First-principles data

| Crystal | Space group | Theory | Mean distance between the calcium site and the 20 closest atoms [Å] |
|---|---|---|---|
| monoclinic CaZrAl8 | C2/m, no. 12 | DFT (r2SCAN) | 3.608 |